Simulation summary

When the band of the antisymmetric Si-C stretch of CH3 bonded to Si (mixed with the motion of the slab's own bonds; rock of CH3 bonded to Si; 2 modes per cell) at the reacting site before the step O-SiMe3* + SiCl4 → O-SiCl3* + SiMe3Cl (earlier: SiMe3(NMe2) binds at O-H and loses NMe2 as HNMe2) on α-cristobalite SiO2(101) with 4.9 single silanols per nm² (1.6 nm² cell) is calculated with rev-vdW-DF2 (remark: such values missed their lab check in r2SCAN+rVV10; less sure, as it couples to atoms that were held), the intensity-weighted average harmonic wavenumber is 671 cm-1.

When the band of the O-H stretch of weakly hydrogen-bonded OH bonded to Mo and Si (2 modes per cell) at the reacting site after the step O-H* + MoO2Cl2 → O-MoO2Cl* + HCl on (0001) face of 4H-SiC with each surface silicon capped by a single OH group (1.0 nm² surface cell) is calculated with r2SCAN+rVV10 (remark: an idealized termination; the product may have lower forms), the intensity-weighted average harmonic wavenumber is 3591 cm-1 and the harmonic wavenumber with deuterium substituted for hydrogen is 2613 cm-1.

When the band of the bend of OH bonded to two Hf (the highest in wavenumber of 5 such; one mode per cell) at the reacting site before the step O-H* + RuCp2 → O-Ru(C5H5)* + CpH on hydroxylated monoclinic HfO2(-111), with 2.3 terminal OH and 2.3 bridging OH per nm² (1.3 nm² cell) is calculated with rev-vdW-DF2 (remark: such values missed their lab check in r2SCAN+rVV10), the ω_harm is 1075 cm-1.

When the band of the C-C stretch of CH bonded to two C and Pt (mixed with the bend of CH bonded to two C and Pt; C-C stretch of CH3 bonded to C; the 3rd highest in wavenumber of 3 such; one mode per cell) at the reacting site after the step Pt(MeCp)Me3 → Pt(MeCp)Me2* + Me* on Ru(0001), with a quarter layer of O in hcp hollows (2×2) (1.0 nm² cell) is calculated with DFT (PBEsol) (remark: such values missed their lab check in r2SCAN+rVV10; the product may have lower forms), the ω_harm is 1232 cm-1.

We ran r2SCAN+rVV10 on a gain peak (mostly the wag of NH2 bonded to Mo and N) in the infrared difference spectrum (after less before, reacting groups only, field normal to the surface, 20 cm-1 line width) of the step N2H4 → NHNH2* + H* (N2H4 dissociates at a bond to H) on bare molybdenum (110) substrate (1.1 nm² surface cell) (remark: such values missed their lab check in r2SCAN+rVV10; the product may have lower forms) and found that its ω_harm is 1078 cm-1.

We ran r2SCAN+rVV10 on the band of the N-H stretch of hydrogen-bonded NH2 bonded to Hf and Si (one mode per cell) at the reacting site after the step N-H* + HfCl4 → N-HfCl3* + HCl on β-phase Si3N4 (0001) surface with areal densities of 6.0 NH2/nm² and 6.0 NH/nm² (1.5 nm² surface cell) (remark: such values missed their lab check in r2SCAN+rVV10; the product may have lower forms) and found that its ω_harm is 3320 cm-1 and its harmonic wavenumber with deuterium substituted for hydrogen is 2412 cm-1.

We ran r2SCAN+rVV10 on a gain peak (mostly the Si-H stretch of SiH bonded to three Si; the higher in wavenumber of 2 such) in the infrared difference spectrum (after less before, reacting groups only, field normal to the surface, 20 cm-1 line width) of the step Si-H* + CoCp2 → Si-C5H5* + CoH(C5H5) on Si(100)-(2×1):H with one H bonded to each Si of every dimer (1.2 nm² surface cell) (remark: the product may have lower forms) and found that its ω_harm is 2198 cm-1.

When a B dopant on a Ga site complexed with a N vacancy defect in wurtzite gallium nitride (charge +3, Cs symmetry, local vibrational mode: the 3rd highest of 9, mostly of atoms other than the defect's B) is calculated with HSE06 at r2SCAN's lattice, the harmonic vibrational wavenumber is 823 cm-1.

We ran PBEsol at r2SCAN's lattice on an O vacancy defect complexed with H at an interstitial site in C-type scandium oxide (charge +1, C1 symmetry, local vibrational mode: the 3rd highest of 3) (remark: the H fills the vacancy) and found that its harmonic vibrational wavenumber is 850 cm-1.